First-principles data

We ran r2SCAN on r2SCAN+rVV10 geometries on an O atom (in C12H10Co2O6; bonded to C; one of 3 alike) of reacted dicobalt hexacarbonyl tert-butylacetylene (rearranged) on bare monoclinic HfO2(-111) (coverage 0.76 per nm²) (remark: other products may be lower; less sure, as electrons probably drifted into a level that the hole pulls down) and found that its QTAIM charge of O in the presence of the core hole, including the hole's charge is -0.69 e and its ΔN_Bader of the adsorbate (core-hole state minus ground state, overestimates charge transfer) is 0.22.
We ran DFT-r2SCAN on Ge on La's site in hexagonal La2O3 (P-3m1) (charge -3, atom: O with 3 La at 2.28 to 2.33 Å, 2.5 Å from the defect) and found that its ground-state Bader charge of O is -1.34 e and its Bader charge difference Δq of O (defective minus pristine crystal) is 0.03 e.